Calculated properties

CH3O(a) → HCHO(a) + H(a) on CoSi(100)-Co/Si | r2SCAN+rVV10//rev-vdW-DF2 (remark: not checked against measurements; the energy of spin polarization is rev-vdW-DF2's; the slab's lower magnetic state isn't used) | reaction energy relative to isolated adsorbed species, without coadsorbate interactions 0.50 eV
gaseous RuHF3, name: trifluorohydridoruthenium | ωB97M-V without VV10//ωB97X-D3(BJ) (remark: a ground state's spin is unsure) | permanent dipole moment (PDM) 0.01 D
Si3Ge (P-4m2) with In on 2.08% of the Ge sites (2.5×10²⁰ cm⁻³), ordered alloy, periodic array of neutral dopants, at the undoped r2SCAN lattice, no spin-orbit coupling | DFT (r2SCAN) (remark: the same calculation in HSE06 missed its lab check) | calculated bandgap shift upon doping, measured between the host-like band edges -0.076 eV
hydrogen interstitial (H_i) in low-density amorphous InGaZnO4, density 4.75 g/cc, 168-atom sample no. 5 | DFT (r2SCAN) (remark: a learned potential made the glass; not checked against measurements) | site-averaged energy over all O sites above the lowest-energy form found, q = +1 0.84 eV | σ_E over all O sites, q = +1 0.32 eV